## ordered GaTe₀.₃₇₅Se₀.₆₂₅ in P3m1, phosphorus substitutional on selenium (site 5 of 5), 6.67% P doping
MS0 results
remark: doubtful: the moment doesn't fit the electron count, so bands are partly filled on this k-mesh
total spin magnetic moment of the cell: 0.556 μ_B
largest atomic spin magnetic moment: 0.085 μ_B

## W₂Rh₃Zn in P4/mmm
PET-MAD-S 1.6 (machine-learned potential) results
formation enthalpy: -0.27 eV atom⁻¹

## Ca₂HfPt₄Ga₃ in P4̄m2, neutral hafnium self-interstitial, relative to the pure elements, supercell of 30 atoms
r²SCAN results
E_f: 2.66 eV

## Mo₃InS₃(0001) surface in P6₃/m, 4.4 Å thick film
r2SCAN+SOC results
work function φ: 4.57 eV

## Sc₂Pt₂Ga₃Al in Cm
PBEsol results
DOS within ~0.4 eV of EF: 0.391 states/eV per atom

## Fe2Pt2Ni5, (100) film, about 12 Å thick (on the ordered crystal's own axes), with Co for the outermost Ni
HSE06 results
magnetic moment: 1.50 μB/atom

## Ti₂Ta₂Zn(0 1 0) surface in Fmmm, 8.7 Å thick film
HISS results
calculated band gap: 0.00 eV

## Ti3IrCo2 in P-3m1, (10-10) surface, 3.7 Å film
BEEF-vdW results
work function φ: 3.95 eV

## YRhGe(1 1 0) surface in Pnma, 7.2 Å thick film
HSE06 results
remark: doubtful: it includes the strain energy of another functional's geometry
surface formation energy: 1.73 J/m2

## Cs₂Rb₂RhO₄ in Cm
r²SCAN results
remark: doubtful
electron band mass: 4.89 m0

## MnPdNiGa(1 0 0) surface in I4̄m2, 3.8 Å thick film
r2SCAN+rVV10 results
surface formation energy: 1.79 J/m2

## Mn₃Co(0001) surface in P6₃/mmc, 7.8 Å thick film
r²SCAN results
DOS within ~0.2 eV of EF: 1.243 states/eV per atom

## RhGa4 in P-421c
HSE12 results
calculated band gap: 0.00 eV

## Mn5ZnGa4 in P4/mmm, Ge substituting for Ga (site 1 of 2), 25% Ge
PBEsol+DMFT results
highest long-lived on-site d-electron moment in the paramagnetic (PM) phase: 2.643 μ_B
largest unscreened (instantaneous) d-shell local moment: 3.010 μ_B

## Ca₂Nb₂SnGe in Cmcm
vdW-DF2 results
remark: doubtful: it includes the strain energy of another functional's geometry
formation enthalpy: -0.29 eV atom⁻¹

## BaMgAu₂Ga(1 0 0) surface in I4̄m2, 6.6 Å thick film
BEEF-vdW results
remark: doubtful: it includes the strain energy of another functional's geometry
surface formation energy: 0.71 J/m2

## ordered Sr₄.₅Ca₀.₅Si₃ in C2/m, neutral vacant strontium site (site 2 of 3), relative to the pure elements, supercell of 32 atoms
PBEsol results
E_f: 2.23 eV

## Cd₃Hg₃S₅Se in P1, neutral sulfur self-interstitial, relative to the pure elements, supercell of 36 atoms
HSE06 results
remark: doubtful: it includes the strain energy of another functional's geometry
E_f: 1.77 eV

## Co₄Zn(1 0 0) surface in I4/m, 8.3 Å thick film
MACE-MPA-0 (machine-learned potential) results
surface formation energy: 2.05 J/m2

## FrAsSe₃(1 0 0) surface in P2₁, 19.8 Å thick film
r²SCAN results
surface formation energy: 0.32 J/m2

## IrRuRh₄Ni₂Al₈ in Imm2
SOGGA results
calculated band gap: 0.00 eV

## Mg₁₀Zn₃Ga₃ in P6̄2m
TASK results
DOS within ~0.4 eV of EF: 0.306 states/eV per atom

## TlCrVI₆(112̄0) surface in P312, 3.5 Å thick film
r²SCAN results
magnetic moment: 0.67 μB/atom

## YRuIrSi₂ in I4̄m2, neutral vacant yttrium site, 25 atoms per supercell
rev-vdW-DF2 results
DOS within ~0.4 eV of EF: 0.407 states/eV per atom

## Fr₅HF₄ in I4/m
r2SCAN+D4 results
average volume per atom: 29.6 Å^3/atom

## UPS(1 0 0) surface in P4/nmm, 3.7 Å thick film
PET-OMat-S (machine-learned potential) results
surface formation energy: 0.91 J/m2

## Sc₂S in P6₃mc
rev-vdW-DF2 results
DOS within ~0.4 eV of EF: 0.993 states/eV per atom

## Fe5O8 in C2/m, (100) surface, 14.3 Å film
PBEsol results
work function φ: 4.35 eV

## ScNiNO in Pmmm, neutral H interstitial, 32-atom cell
LDA results
DOS within ~0.4 eV of EF: 0.428 states/eV per atom
total spin magnetic moment of the cell: 0.048 μ_B
largest atomic spin magnetic moment: 0.947 μ_B

## strontium dialuminate in C2/c, bromine substitutional on oxygen (site 1 of 4), 1/28 substitution
HSE06 results
calculated widest band gap in the vicinity of the Fermi level: 4.445 eV
calculated HOMO-LUMO gap: 0.000 eV
experiment: SrAl4O7 (C2/c): optical gap = 5.11 eV (powder, doped with 15% Dy3+, combustion synthesis, UV absorption)

## MAX-phase Ti₂GaN, silver substitutional on titanium, 1/16 substitution
BEEF-vdW results
DOS within ~0.4 eV of EF: 0.423 states/eV per atom

## Au₃In₅Sn in Imm2
PBEsol results
softest optical mode frequency at q = 0 (negative if unstable): 44.87 cm^-1